Simulation summary

harmonic transition-state theory on optB88-vdW//rev-vdW-DF2 predicts that the surface reaction SiI3OC(CH3)(CHC(CH3)(O))(ads) → acac(ads) + SiI3(ads) on CsCl-type RuSi(110) with Ru/Si termination (acac: acetylacetonate) (remark: the same calculation in rev-vdW-DF2 missed its lab check on barriers; it probably has a faster way to split; only an estimate, as no saddle converged) has a log10 of the backward rate constant in s⁻¹ (300 °C, per site at unit coverages) of -3.8 and a log10 of the reaction probability per collision from the gas (300 °C) of 0.0.
ωB97M-V//ωB97X-D3(BJ) predicts that the loss of CO from Fe(CO)4(PH3) to give Fe(CO)3(PH3) in the gas phase (remark: not checked against measurements; the double hybrid and the other functionals disagree; a ground state's spin is unsure) has a bond dissociation energy at 0 K of 1.24 eV.
r²SCAN-D4//ωB97X-D3(BJ) predicts that dissociative electron attachment to gas-phase OsOCl4 yielding Cl⁻ and OsOCl3 (remark: not checked against measurements) has a thermochemical threshold energy at 0 K of -1.08 eV.
HISS gives a Si dangling bond (backed by three Si) near the interface of Al2O3 on Si(001) (0.9 Å into the Si from interface 1, the upper (001) face of Si against Al2O3, total charge 0, reaction: Si-H + H2O → Si-OH + H2) (remark: one path at one site in one model; a route with other bond changes is lower; an end point may not be fully relaxed; more than one step, with one saddle converged; the path dips below its end; not checked against measurements) a reverse barrier of 1.08 eV.
HISS gives V_O near the SiO2/4H-SiC(1-100) interface (3.2 Å into the amorphous SiO2 from interface 2, at a site bonded to 2 Si) (remark: one site in one model; a metastable level in HSE06; not converged with the cell's size; the same calculation in HSE06 missed its lab check) a transition level above valence band of 4H-SiC (+2/+1) of 1.04 eV.
rev-vdW-DF2//r²SCAN+rVV10 gives the reaction H* + H* → H2(g) (recombinative desorption) at two bonded surface atoms (Ga-H and N-H) on Al0.5Ga0.5N (10-10) surface, otherwise clean (1.27 nm² cell) (remark: not checked against measurements; one random arrangement of the alloy) a reaction energy (to the separated products) of 1.73 eV, a reaction energy (to the adsorbed products, before desorption) of 1.61 eV and a desorption energy of the gaseous product of 0.12 eV.
ωB97M-V//ωB97X-D3(BJ) gives the gas-phase dissociation Zr(NH2)(NMe2)⁻ → Zr(NH2)⁻ + NMe2 (remark: not checked against measurements) a dissociation energy at 0 K of 3.74 eV.
B2GP-PLYP-D3(BJ)//ωB97X-D3(BJ) predicts that the gas-phase dissociative ionization e⁻ + Mo(NtBu)(OH) → Mo(OH) + NtBu⁺ (rearranged) + 2 e⁻ (remark: not checked against measurements) has a thermochemical threshold energy at 0 K of 11.21 eV.
scalar-relativistic LDA predicts that the V–La pair (neutral atoms, isolated) (lowest electronic state found, head-on collision, by centre-of-mass energy) (remark: not checked against measurements) has a distance of closest approach (at 1000 eV) of 0.610 Å and a distance of closest approach (at 3000 eV) of 0.4373 Å.
r2SCAN predicts that a C dopant on an O site complexed with a Nb dopant on a Hf site in monoclinic hafnium oxide (#14) (charge -1, at a 4-fold site of O, C1 symmetry, atom: the defect's C, with 1 Nb, 3 Hf and 4 O as neighbours) has a single-atom (Einstein) wavenumber (stiffest axis, with all other atoms held) of 859 cm-1, a single-atom (Einstein) wavenumber (middle axis, with all other atoms held) of 617 cm-1 and a single-atom (Einstein) wavenumber (softest axis, with all other atoms held) of 575 cm-1.
PBE0-D3(BJ)//ωB97X-D3(BJ) predicts that the gas-phase dissociative electron attachment e⁻ + ZnCl(NiPr2) → ZnCl⁻ + NiPr2 (remark: not checked against measurements) has a thermochemical threshold energy at 0 K of 0.82 eV.
HSE06 ΔSCF on r²SCAN+rVV10 geometries gives a C atom (bonded to 3 H and Al; one of 2 alike) of intact adsorbed AlMe2Cl on CH3-capped (101) facet of SiO2 in the α-cristobalite phase with 4.9 Si–CH3 bonds per nm² (coverage 0.61 per nm²) (remark: not checked against measurements) a core-level C 1s binding-energy shift (relative to C bonded to 3 H and Al in gaseous AlMe2Cl) of -1.92 eV.
harmonic transition-state theory on RPBE//rev-vdW-DF2 predicts that cyclo[C(CH2CH3)(O)CHCHCHCH](ad) → C5H4Et(ad) + O(ad) on molybdenum (110) has a log10 of the forward rate constant in s⁻¹ (200 °C) of 10.4, a log10 of the forward rate constant in s⁻¹ (300 °C) of 10.9, a log10 of the forward rate constant in s⁻¹ (400 °C) of 11.3 and a log10 of the backward rate constant in s⁻¹ (300 °C, per site at unit coverages) of -4.1.
r²SCAN-D4//ωB97X-D3(BJ) predicts that the gas-phase dissociative electron attachment e⁻ + Ru(allyl)Br(CO)2 → Ru(allyl)(CO)2 + Br⁻ (remark: not checked against measurements) has a thermochemical threshold energy at 0 K of -0.56 eV.
LDA gives tetragonal (P42/nmc) Hf0.5Zr0.5O2 with Sr on 3.12% of the cation sites and compensating vacancies on 1.56% of the O sites (clamped to the polar phase's (111) plane at 0% biaxial strain, in its own lowest orientation, one quasi-random Zr16Hf15SrO63 cell) (remark: not checked against measurements) a mean optical permittivity of 5.34.
RPBE//rev-vdW-DF2 gives the reaction Si2* → 2 Si* on Si-terminated IrSi(011) (axes b < a < c) (remark: not checked against measurements) a reaction energy (each species adsorbed separately) of -0.38 eV.
dielectric-dependent range-separated hybrid r²SCAN predicts that isolated Se adatom on an unsupported 1T-ZrSe2 monolayer (remark: one charge is never the lowest in HSE06 (negative U); such values missed their lab check) has a transition level above valence band (+2/+1) of 0.23 eV, a transition level below conduction band (+2/+1) of 1.59 eV, a transition level relative to the vacuum level (+2/+1) of -6.26 eV, a transition level above valence band (+1/0) of 0.02 eV, a transition level below conduction band (+1/0) of 1.81 eV and a transition level relative to the vacuum level (+1/0) of -6.48 eV.
transition-state theory on HSE06-D3(BJ)//r²SCAN+rVV10 gives the reaction OH* + BuSH → SBu* + H2O (BuSH = butanethiol) on Si0.5Ge0.5(100), with OH on each dimer's Si and H on its Ge, on alternate sides of the row (1.22 nm² cell, gas at 10 Pa) (remark: not checked against measurements; one random arrangement of the alloy; with estimated vibrations) a Arrhenius activation energy of desorption of the gaseous product (250 °C) of 0.38 eV and a log10 of the rate constant of desorption of the gaseous product in s⁻¹ (250 °C) of 12.9.
B3LYP-D4/C-PCM gives the third intermediate in the aqueous cleavage of the Si-O bond of Si(OSiH3)F2-OSiH3 (a cluster model of SiO2) by H2PO4⁻ (3 further explicit waters, etchant at 1 mol/L, associative path; at this point: adduct) a Si-O distance (bond to the leaving group) of 1.876 Å.
PBE0-D3(BJ)/SMD//B3LYP-D4 with 12 explicit outer waters predicts that the aqueous half-reaction [MoCl(OH)3(H2O)2] + e⁻ ⇌ [MoCl(OH)3(H2O)2]⁻ (remark: the method's mean absolute error on like measurements is 0.19 V) has a standard reduction potential vs SHE of -0.40 V.
ωB97M-V//ωB97X-D3(BJ) predicts that the gas-phase unimolecular decomposition of the SiHClBrI cation to SiHClBr + I⁺ (remark: not checked against measurements) has a dissociation energy at 0 K of 3.69 eV.
r²SCAN+rVV10 with PBEsol's Born charges and ε∞ predicts that perovskite-phase SrTiO3 with Ca occupying 4 of the Sr sites in 8 formula units (one quasi-random cell, (001) film at 0% biaxial strain, space group Pm, pseudocubic axes a ≤ b, single domain at 0 K and fixed strain) (remark: this method missed its lab check; the perovskite cell's tilts and polarity may come from its cation order; for one orientation of the dopants; the cell is polar, so this may be a frozen ferroelectric's response; omits the quantum motion that keeps real SrTiO3 non-polar) has a mean static permittivity of 376, a static permittivity normal to the film of 169, a static permittivity along a of 52.6, a static permittivity along b of 910 and a static permittivity along c of 169.
LDA on r²SCAN+rVV10 geometries gives a shorted capacitor of polar (Pca21) Hf0.5Zr0.5O2 (001) between Mo(110) electrodes (8 cation planes thick, ordered alloy, bcc Mo strained to fit the film, abrupt single-domain model, polarization counted from cubic fluorite, with 1/2 F added for each outermost cation at its top interface, polarized toward the top interface) (remark: not checked against measurements; includes any change in the interface's reconstruction) an energy change from the stoichiometric interface (relative to F2 at 0 K, uncorrected) of -4.43 eV per F added.
optB88-vdW predicts that CH3F adsorbed on the clean C54 TiSi2(001) surface (coverage 0.64 per nm², intact) (remark: not checked against measurements; the thin slab distorts; the surface is metastable, as it has a lower form) has an adsorption energy (negative if bound) of -0.68 eV.
dielectric-dependent range-separated hybrid r²SCAN predicts that Ti-doped 2H-WS2 monolayer (free-standing) with Ti replacing W and a neighbouring adsorbed H atom (remark: the same atoms are lower as another defect; such values missed their lab check) has a transition level above valence band (0/-1) of 1.18 eV, a transition level below conduction band (0/-1) of 1.75 eV and a transition level relative to the vacuum level (0/-1) of -5.25 eV.
r2SCAN gives an O atom (bonded to 3 Ga and 1 Zn; to 2 Ga and 1 Zn without the defect; 2.73 Å from the defect) at an O vacancy holding two H (charge 0; as two H on metals; the missing O was bonded to 2 In and 2 Zn; nearest metals In at 1.9 Å, In at 2.2 Å, Zn at 2.3 Å, Zn at 2.3 Å and Ga at 3.4 Å) in low-density a-InGaZnO4 model with ρ = 5.24 g·cm⁻³ (remark: such values missed their lab check; a learned potential made the glass) a quadrupole coupling C_Q of ¹⁷O of 3.34 MHz and a field-gradient asymmetry η of 0.87.
PBEsol on HSE06 geometries gives a Ge dopant on an In site complexed with a N dopant on an O site in bixbyite indium oxide (charge +1, spin 1/2, on the In site with 6 O at a mean 2.18 Å, about C1 symmetry) (remark: this charge is never the stable one) a net spin on all the Ge atoms of -0.01 electrons, a net spin on all the In atoms of 0.01 electrons, a net spin on all the N atoms of 0.72 electrons and a net spin on all the O atoms of 0.28 electrons.
PBEsol on r²SCAN+rVV10 geometries predicts that a short-circuited TiN(111)/Ga0.67Sc0.33N(0001)/TiN(111) capacitor with a wurtzite film and Ti-terminated electrodes (8 cation planes thick, ordered alloy with zigzag chains of the rarer cation, rock-salt TiN strained to fit the film, single domain) (remark: the same calculation in r2SCAN+rVV10 missed its lab check; an interface reacted; includes any change in the interface's bonding) has a change in the electron barrier on polarization switching (pointing away from the electrode minus toward it) of 0.68 eV.
HSE06 gives the Zn interstitial in rutile titanium dioxide (#136) (with the pure elements as reservoirs) (remark: a lower state may be missing; not checked against measurements) a formation energy with Fermi level in mid gap of -1.09 eV, a most stable charge with Fermi level in mid gap of 2 e, a formation energy with Fermi level at valence band top (charge +2) of -4.50 eV and a formation energy with Fermi level at valence band top (charge +1) of -1.25 eV.
ωB97M-V/SMD//B3LYP-D4 with no outer waters predicts that [FeF(H2O)5]⁺(aq) (octahedral, quintet) has a HOMO energy of -8.481 eV, a LUMO energy (may be a diffuse state) of 0.401 eV, a continuum solvation energy of -459.4 kJ/mol and a dipole moment (about the center of mass) of 17.17 D.
r²SCAN+rVV10//rev-vdW-DF2 gives CH3C(CH2)CH3* → CH3C(CH)CH3* + H* on Rh(111) (remark: the same calculation in rev-vdW-DF2 missed its lab check; the slab's lower magnetic state isn't used) an activation barrier from the adsorbed reactant of 0.39 eV and an energy of the transition state relative to the gas-phase reactant of -1.23 eV.
rev-vdW-DF2 gives the band of the Mo-F stretch of F bonded to Mo (2 modes per cell) at the reacting site after the step N-MoF5* + N2H4 → N-MoF4(NHNH2)* + HF (earlier: MoF6 binds at N-H and loses F as HF; one surface proton had also moved) on β-Si3N4(0001) with 6.0 NH2 and 6.0 NH per nm² (1.5 nm² cell) (remark: such values missed their lab check in r2SCAN+rVV10; the product may have lower forms; less sure, as it couples to atoms that were held) a harmonic wavenumber (intensity-weighted mean) of 530 cm-1.